Computed values

Within PBEsol, SiO2 (P6222) (+1% biaxial strain in the (10-10) plane) is found to have an energy relative to the unstrained cell of 1.656 meV/atom and a mean in-plane stress, positive in tension of 2.062 GPa. Within WC, a free-standing 2D crystal of GeBiSbTe4 (biaxial in-plane strain ε = +2%) is found to have an energy relative to the unstrained cell of 5.594 meV/atom and a mean in-plane stress, positive in tension of 2.059 N/m. SrY2CoO5 (Immm) (+2.4% biaxial strain in the (001) plane) was studied in PET-OMat-S (machine-learned potential), where its energy relative to the unstrained cell equals 10.50 meV/atom and its mean in-plane stress, positive in tension equals 4.932 GPa. Within PET-OMat-S (machine-learned potential), MoWGe2Si2 (Cm) ((001) biaxial strain, ε = -2%) is found to have an energy relative to the unstrained cell of 17.96 meV/atom and a mean in-plane stress, positive in tension of -10.43 GPa. Within PET-MAD-S 1.6 (machine-learned potential), AlBaSiH (P3m1) (under biaxial strain of -2.4% in the (0001) plane, other dimensions fixed) is found to have an energy relative to the unstrained cell of 12.12 meV/atom and a mean in-plane stress, positive in tension of -4.019 GPa. ZrSi4GeN8 (I-4) ((001) biaxial strain, ε = +1.6%) was studied in MACE-MPA-0 (machine-learned potential), where its energy relative to the unstrained cell equals 2.463 meV/atom and its mean in-plane stress, positive in tension equals 2.170 GPa. GeSi2O6 (C222) ((001) biaxial strain, ε = -3%) was studied in PBEsol, where its energy relative to the unstrained cell equals 9.889 meV/atom and its mean in-plane stress, positive in tension equals -3.423 GPa. Within PBEsol, Sn2CSi5 (Cmm2) (-1.5% [010] uniaxial strain) is found to have an energy relative to the unstrained cell of 1.740 meV/atom and a uniaxial stress, positive in tension of -1.802 GPa. Within MACE-MPA-0 (machine-learned potential), Ni3PtSiGe3 (Pm) (under +4.5% shear between [100] and [010]) is found to have an energy relative to the unstrained cell of 7.656 meV/atom and a shear stress of 3.830 GPa. Within PBE, scandium tantalum oxide (ScTaO4) (P21/c) ((001) biaxial strain, ε = -1.2%) is found to have an energy relative to the unstrained cell of 3.486 meV/atom and a mean in-plane stress, positive in tension of -3.588 GPa. TiCd2GeO6 (R3) ((0001) biaxial strain, ε = -2%) was studied in PBE, where its energy relative to the unstrained cell equals 10.37 meV/atom and its mean in-plane stress, positive in tension equals -6.793 GPa. Within r2SCAN, intermetallic FeIr3Sn4 (R3) ((0001) biaxial strain, ε = +2.4%) (remark: not the ground state; doubtful: it includes the strain energy of another functional's geometry) is found to have an energy relative to the unstrained cell of -1.251 meV/atom. Within PBEsol, a free-standing 2D crystal of indium gallium selenide (InGaSe2) (+0.8% uniaxial strain along the shortest lattice vector) is found to have an energy relative to the unstrained cell of 0.330 meV/atom and a uniaxial stress, positive in tension of 0.465 N/m. Hf4ZrSe10 (P-3m1) (+1.2% biaxial strain in the (0001) plane) was studied in PBE+D3(BJ), where its energy relative to the unstrained cell equals 2.900 meV/atom and its mean in-plane stress, positive in tension equals 1.615 GPa. SnSi5Ge6 (P3m1) (-3% biaxial strain in the (0001) plane) was studied in PBEsol, where its energy relative to the unstrained cell equals 21.36 meV/atom and its mean in-plane stress, positive in tension equals -5.479 GPa. Within PBEsol, Sn4S5Se3 (Cm) ((100) biaxial strain, ε = -1.5%) is found to have an energy relative to the unstrained cell of 2.543 meV/atom and a mean in-plane stress, positive in tension of -1.113 GPa.